First-principles data

crystal; method; newly formed W–Si bond distance in product 1 [Å]; MBO(W–Si) for the new bond in the first product; partial atomic charge (Hirshfeld) on W in product 1 [e]; newly formed H–H bond length in the second product [Å]; MBO(H–H) for the new bond in product 2
gas-phase silylation WH2Cp2 + SiH2Cl2 → WH(SiHCl2)Cp2 + H2; ωB97X-D3(BJ); 2.47; 0.95; 0.15; 0.76; 1.00